An ordered monolayer of the phosphonic acid C18H39O3P (R-PO(OH)2 → RPO3* + H2, R = octadecyl) on clean TiN(100) (grafting density 3.74 molecules/nm², 1 per simulation cell) was studied in rev-vdW-DF2, where its tail gauche bond count equals 0 per cell, its average number of bonds to the surface equals 3 per molecule and its mean bond length between adsorbate O and surface Ti equals 1.99 angstrom.